DFT results

Cu on the Mo site at the (114)[1-10] symmetric tilt grain boundary in C11b MoSi2 (1 solute atom per 0.81 nm²) was studied in r2SCAN (remark: not checked against measurements), where its minimum segregation energy over all sites, relative to a substitutional site in bulk MoSi2 (negative if bound) equals -1.88 eV.